Q: What does PBEsol on HSE06 geometries give for Cd_Hf in monoclinic HfO2 [P21/c] (charge -1, spin 1/2, about C1 symmetry, nucleus: Hf with 7 O at 2.08 to 2.16 Å, 2.08 Å from the atom with the most spin) (remark: this charge is never the stable one; the isotropic part lacks core polarization)?
A: The ¹⁷⁷Hf Fermi contact hyperfine interaction is -17.1 MHz and the ¹⁷⁷Hf dipolar HFC A_dip (A∥ = A_iso + 2A_dip) is 0.33 MHz.